First-principles data

Task: estimate the optB88-vdW result for Zr3HfO8 in P-4m2 (+3% biaxial strain in the (110) plane).
Answer: theoretical direct gap Eg,dir 4.008 eV

Task: estimate the PBE result for Ba2HfO4 in I4/mmm (at 4 GPa).
Answer: C33 222.1 GPa and C44 45.41 GPa

Q: What does Stillinger-Weber (force field) give for rhombohedral CdHgZn2Te4 in R3m?
A: The frequency of the lowest Γ-point optical mode (negative values denote imaginary frequencies) is 30.80 cm⁻¹.

Q: What does PBE give for hexagonal Sm3Co11B4 in P6/mmm?
A: The lattice constant a is 5.090 angstrom and the c is 9.714 angstrom.
Measurements on it find a = 5.09 Å (Ce3Co11B4 type, 298 K).

Q: What does PBE give for monoclinic WMoSe2Te2 in Pm?
A: The N(E) within ~0.4 eV of EF is 0.302 states/eV per atom.

Q: What does PBE give for rhombohedral Cs2Al2SO3 in R-3m (+1.5% isotropic strain within the (0001) plane)?
A: The average in-plane stress (tensile positive) is 2.805 GPa.

Q: What does PET-OMAD-S (machine-learned potential) give for trigonal titanium aluminide in P-3m1?
A: The average volume per atom is 16.4 Å³ per atom.

Q: What does rev-vdW-DF2 give for rhombohedral TaAsBr in R3m (at 1 GPa)?
A: The average volume per atom is 20.9 Å³ per atom.

Q: What does LDA give for alpha-diselenium dibromide (at 2 GPa)?
A: The hole effective mass (harmonic mean over directions) is 0.442 m_e.

Q: What does PBE+U give for cubic spinel copper(II) chromite?
A: The ΔEf is -1.93 eV atom⁻¹.
Experiment gives CuCr2O4 (tetragonal, I41/amd) a formation enthalpy of -1293.3 kJ/mol (298 K).

Q: What does rev-vdW-DF2 give for SnGe3S2Se2 in Pm (-2.4% uniaxial strain along [010])?
A: The average volume per atom is 23.1 Å³ per atom.

Task: estimate the r2SCAN+rVV10 result for 1T-hafnium diselenide (sheared by +1.5% between the [11-20] and [0001] axes) (remark: without LO-TO splitting).
Answer: highest phonon wavenumber at q = 0 (without LO–TO splitting) 222 cm⁻¹

Task: estimate the PBE result for hcp vanadium (remark: without LO-TO splitting).
Answer: highest phonon wavenumber at q = 0 (without LO–TO splitting) 327 cm⁻¹

Q: What does PBEsol give for Cd2SSe in P3m1 (P3m1 order with 50% unlike pairs)?
A: The theoretical band gap Eg is 0.66 eV.

Q: What does HSE06@PBE give for monoclinic Al8P5As3 in Pm (at the lattice parameters of Ga8P5As3)?
A: The theoretical band gap Eg is 2.45 eV.

Task: estimate the LDA result for Mo2S3Se in P3m1.
Answer: ΔEf -1.12 eV atom⁻¹

Q: What does PET-OMat-S+D3(BJ) (machine-learned potential) give for trigonal AlB5N6 in P3m1 (-2% [1-100] uniaxial strain)?
A: The average volume per atom is 6.5 Å³ per atom.

Task: estimate the PBE result for valentinite (antimony(III) oxide) (+1.5% isotropic strain within the (001) plane).
Answer: theoretical band gap Eg 2.09 eV
As measured, unstrained Sb2O3 (orthorhombic, Pccn) has an optical gap of 3.3 eV.

Task: estimate the AM05 result for trigonal Ta2NbMoP4 in P3m1 (+1.5% isotropic strain within the (0001) plane).
Answer: average volume per atom 15.3 Å³ per atom

Task: estimate the PET-OMAD-S+D3(BJ) (machine-learned potential) result for Sn3SiS4Se4 in P-3m1.
Answer: compression modulus 44 GPa

Q: What does PBEsol give for a nanosheet of diindium tritelluride (at the lattice parameters of Sb2Te3)?
A: The average nearest-neighbor distance is 2.792 angstrom, the separation of the outermost nuclei along the surface normal is 5.646 angstrom and the average distance from the In site to the atoms in its nearest-neighbour shell is 3.024 angstrom.

Task: estimate the rev-vdW-DF2 result for Sc2Ge2Te5 in P-3m1.
Answer: hole effective mass (harmonic mean over directions) 0.682 m_e

Task: estimate the r2SCAN result for La2NiTiS6 in Fm-3m.
Answer: ΔEf -1.59 eV atom⁻¹

Q: What does r2SCAN give for monoclinic manganese chloride in C2/m?
A: The largest atomic spin magnetic moment is 4.466 μB.

Task: estimate the r2SCAN result for wolframite indium tantalate in P2/c.
Answer: theoretical band gap Eg 4.04 eV

Task: estimate the PBEsol result for rhombohedral CdMnSe2 in R-3m (+1.2% isotropic strain within the (0001) plane).
Answer: strain component in the direction normal to (0001) -1.183 %

Q: What does r2SCAN give for rhombohedral GaSnN2 in R-3m (at 7.5 GPa)?
A: The average volume per atom is 11.4 Å³ per atom.

Task: estimate the PBEsol result for tetragonal praseodymium cuprate in I4/mmm.
Answer: magnetic moment 0.49 Bohr magnetons per atom

Task: estimate the PBE result for cubic Ba3SiO in Pm-3m.
Answer: lattice constant a 5.421 angstrom, ρ 4.754 g/cm3 and average nearest-neighbor distance 2.935 angstrom

Q: What does PBEsol give for Ba2ZrS4 in I4/mmm (-1% biaxial strain in the (001) plane)?
A: The theoretical direct gap Eg,dir is 0.583 eV.

Task: estimate the PBE result for rhombohedral YLuO3 in R32 (-1% isotropic strain within the (11-20) plane).
Answer: strain-induced change in total energy 2.257 meV atom⁻¹ and average in-plane stress (tensile positive) -2.313 GPa

Task: estimate the TPSS result for monoclinic Cu2PdSn in P2_1/m (+1% biaxial strain parallel to (001), zero out-of-plane strain).
Answer: N(E) within ~0.2 eV of EF 0.358 states/eV per atom